Calculated properties

reaction SiIN(C(CH3)(NCH3))(CH3)* → Me-amd* + SiI* on Ni/Si-terminated NiSi(010) (axes b < a < c), Me-amd: N,N'-dimethylacetamidinate; optB88-vdW//rev-vdW-DF2 (remark: not checked against measurements); reaction energy for separately adsorbed reactants and products -0.49 eV
monoclinic HfO2 in P21/c, Sc on Hf's site next to Si on Hf's site, charge -2, spin 1/2, about C1 symmetry, nucleus: Hf with 7 O at 2.03 to 2.25 Å, 3.44 Å from the atom with the most spin; r²SCAN on HSE06 geometries; site spin magnetisation (Voronoi-cell integration) 0.010 electrons